Computed values

r2SCAN+rVV10 gives AuTe₂Br (Cm, No. 8) a colour CIELAB (L*) of 74, a colour CIELAB (a*) of 3, a colour CIELAB (b*) of 1 and a colour CIELAB (C*) of 3.
r2SCAN meta-GGA gives Zn₅AuNi₄ (P4/mmm, No. 123) a colour CIELAB (L*) of 79, a colour CIELAB (a*) of 1, a colour CIELAB (b*) of 16 and a colour CIELAB (C*) of 16.
r2SCAN meta-GGA gives InAg₂MgBa (I4̄m2, No. 119) a colour CIELAB (L*) of 84, a colour CIELAB (a*) of 7, a colour CIELAB (b*) of 9 and a colour CIELAB (C*) of 11.
r2SCAN meta-GGA gives Ag₅PdBa₆ (Cmmm, No. 65) a colour CIELAB (L*) of 71, a colour CIELAB (a*) of -4, a colour CIELAB (b*) of -7 and a colour CIELAB (C*) of 8.